Computed values

[MS2] YTa3O9 [P21/m]: volume = 11.6 Å³ per atom
[isotropic Eliashberg theory in r2SCAN] YMg2In3 [Cmmm]: superconducting temperature by isotropic Eliashberg theory in r2SCAN, with any correction for spin-orbit coupling = 0.0 K
[r2SCAN+rVV10] CsLaCdTe3 [Cmcm]: lattice thermal conductivity in its best direction at 300 K by the Boltzmann equation in r2SCAN = 1.33 W/(m K)
[r2SCAN+rVV10] PbSnTe2 [R-3m]: net magnetic moment = 0.00 μB per atom